Simulation summary

orthorhombic ordered In₀.₂₅Al₀.₂₅Ga₀.₅Sb (space group Pmm2); HSE06 (remark: doubtful: it includes the strain energy of another functional's geometry); ΔE_mix vs. Pmm2 InGa₃Sb₄ and Pmm2 InAl₃Sb₄ 3.016 meV atom⁻¹